Calculated properties

Formula  Space group  Method  Resistivity × MFP, worst axis [×10⁻¹⁶ Ω m²]
PtLa2Se  No. 194  r²SCAN+rVV10  258